[HSE06] ZnWTe2Cl2 in P3m1: calculated band gap = 1.45 eV
[r²SCAN] BaZn2P2 in Pnma: energy release (−ΔE) on reactive uptake of O2 = 7.76 eV per molecule, gravimetric O2 uptake in the first step = 12.9 %
[DD-r2SCANH with spin-orbit coupling] Al3SbSe4 in P2_1/m: calculated band gap = 2.08 eV
[RPBE] Ir2Si in Pnma, compare: mixture: bandgap computed using the RPBE functional = 0.00 eV